Calculated properties

According to TASK on r2SCAN geometries, MgZnO2 (Pmc21) with Sn on 12.5% of the Mg sites (2.6×10²¹ cm⁻³) (ordered alloy, periodic array of neutral dopants, at the undoped r2SCAN lattice, no spin-orbit coupling) (remark: not checked against measurements; the host is distorted throughout the cell) has a mean energy of the Sn p level in the conduction band above the valence band edge of 5.91 eV, a bottom of the Sn p level in the conduction band (above the valence band edge) of 5.28 eV, a top of the Sn p level in the conduction band above the valence band edge of 7.11 eV, a filling of the conduction-band Sn p level of 0.0 % and a share on Sn of the Sn p level in the conduction band of 32 %.